DFT results

bcc W(110) / D513 Ni2Al3(11-20) junction, listed from the bottom up, matched at 9:2 surface cells, strained by up to 1.6%, each crystal's close-packed rows turned from the last one's by 12° by RPBE (remark: the same calculation in r2SCAN missed its lab check; an idealized interface) → work of adhesion between lower W and upper Ni2Al3 3.35 J/m²
the bcc W(110) / 6 atomic planes of rock-salt TiN(001) / bcc W(110) junction, listed from the bottom up, matched at 15:12:15 surface cells, strained by up to 2.2%, each crystal's close-packed rows turned from the last one's by 8° then 8° by GGA-PBEsol (remark: the same calculation in r2SCAN missed its lab check; an idealized interface) → work of adhesion Wad of the interface between TiN and the top W layer 2.71 J/m²
N-terminated rock-salt TaN(111) / L12 Al3Sc(111) junction, listed from the bottom up, matched at 13:4 surface cells, strained by up to 1.6%, each crystal's close-packed rows turned from the last one's by 14° by GGA-PBEsol (remark: the same calculation in r2SCAN missed its lab check; an idealized interface; a lower structure may exist) → Wad (Al3Sc on TaN) 2.05 J/m²
CsCl-type NiAl(110) / CsCl-type RuAl(110) junction, listed from the bottom up, strained by up to 2.1%, close-packed rows parallel by GGA-PBEsol (remark: the same calculation in r2SCAN missed its lab check; an idealized interface) → Wad (RuAl on NiAl) 4.59 J/m²
the W2N (fcc metal with ordered N in half of its octahedral holes)(001) / bcc Mo(110) junction, listed from the bottom up, matched at 3:8 surface cells, strained by up to 2%, each crystal's close-packed rows turned from the last one's by 8° by GGA-PBEsol (remark: the same calculation in r2SCAN missed its lab check; an idealized interface; a lower structure may exist) → Wad (Mo on W2N) 4.47 J/m²
7 atomic planes of B1 TiN(111), N-terminated, between CsCl-type RuSi(110) electrodes, listed from the bottom up, matched at 7:11:7 surface cells, strained by up to 2.6%, each crystal's close-packed rows turned from the last one's by 17° then 17° by RPBE (remark: the same calculation in r2SCAN missed its lab check; an idealized interface) → work of adhesion (between the lower RuSi and the TiN) 0.96 J/m², work of adhesion between the TiN and the upper RuSi 0.98 J/m²
rock-salt TiC(001) / bcc W(110) junction, listed from the bottom up, matched at 5:7 surface cells, strained by up to 1.8%, each crystal's close-packed rows turned from the last one's by 9° by RPBE (remark: the same calculation in r2SCAN missed its lab check; an idealized interface) → Wad (W on TiC) 3.18 J/m²
Si-terminated fluorite NiSi2(111) / 7 atomic planes of N-terminated rock-salt TiN(111) / Si-terminated fluorite NiSi2(111) junction, listed from the bottom up, matched at 7:12:7 surface cells, strained by up to 1.9%, each crystal's close-packed rows turned from the last one's by 11° then 11°, the two leads aligned by GGA-PBEsol (remark: the same calculation in r2SCAN missed its lab check; an idealized interface) → work of adhesion between the TiN and the upper NiSi2 2.51 J/m²